DFT results

reaction Rh(acac)(cod)* → Rh(cod)* + acac* on Rh(111) precovered with 10.2 Si per nm², 1.57 nm² cell, acac: acetylacetonate, cod: 1,5-cyclooctadiene by harmonic transition-state theory on rev-vdW-DF2 (remark: this method missed its lab check on clean surfaces' barriers; a bond is so stretched that an adsorbate may be little more than its pieces; an adsorbed state may be short-lived; only an estimate, as no saddle converged; may be too fast, as any rise to the separated fragments isn't counted) → log10(k_f/s⁻¹) at 200 °C 9.4, log10(k_f/s⁻¹) at 300 °C 10.0, log10(k_f/s⁻¹) at 400 °C 10.4
reaction AlH3(N(CH3)3)* → AlH3* + N(CH3)3* on Mo(110) carrying 8.0 preadsorbed Cl per nm², slab cell with a surface area of 1.12 nm² by harmonic transition-state theory on r2SCAN+rVV10//rev-vdW-DF2 (remark: the same calculation in rev-vdW-DF2 missed its lab check on clean surfaces' barriers; the layer rearranges into a higher form than its reference, and a lower one may exist; it may split as it lands; the barrier may be too high, as the path starts above the reactants' lowest state; only an estimate, as no saddle converged; may be too fast, as any rise to the separated fragments isn't counted) → log10(k_f/s⁻¹) at 200 °C -9.5, log10(k_f/s⁻¹) at 300 °C -5.3, log10(k_f/s⁻¹) at 400 °C -2.3
surface reaction HCOOH* → HCOO* + H* over Ir(211) in the presence of 1.6 adsorbed acac groups per nm², 1.82 nm² cell, acac: acetylacetonate by harmonic transition-state theory on r2SCAN+rVV10//rev-vdW-DF2 (remark: the same calculation in rev-vdW-DF2 missed its lab check on clean surfaces' barriers; the layer rearranges into a lower form than its reference; the layer has a lower arrangement that the search missed; counts from the reactant's rearranged layer; the top may be too high, as its layer is in a higher form than the reactant's; the search may have missed a lower arrangement of the layer) → log10(k_f/s⁻¹) at 200 °C 10.7, log10(k_f/s⁻¹) at 300 °C 11.1, log10(k_f/s⁻¹) at 400 °C 11.4, common logarithm of the rate constant of the back reaction in s⁻¹ per site, at 300 °C and unit coverages -1.6
reaction Ru(Me-amd)2(CO)2* → Ru(Me-amd)(CO)2* + Me-amd* on Ru(10-15) precovered with 11.8 H per nm², 1.69 nm² cell, Me-amd: N,N'-dimethylacetamidinate by harmonic transition-state theory on rev-vdW-DF2 (remark: this method missed its lab check on clean surfaces' barriers; an adsorbed state may be short-lived; the barrier may be far too high, as the path may not begin at the reactant's lowest pose; the saddle has no imaginary mode on a rigid slab; may be too fast, as any rise to the separated fragments isn't counted) → log10(k_f/s⁻¹) at 200 °C 6.4, log10(k_f/s⁻¹) at 300 °C 7.6, log10(k_f/s⁻¹) at 400 °C 8.4
the reaction Ni(dmap)* → Ni* + dmap* on Al-terminated NiAl(100), dmap: 1-dimethylamino-2-propoxide by harmonic transition-state theory on rev-vdW-DF2 (remark: this method missed its lab check on barriers) → log10(k_f/s⁻¹) at 200 °C 6.5, log10(k_f/s⁻¹) at 300 °C 7.6, log10(k_f/s⁻¹) at 400 °C 8.5, common logarithm of the rate constant of the back reaction in s⁻¹ per site, at 300 °C and unit coverages 9.1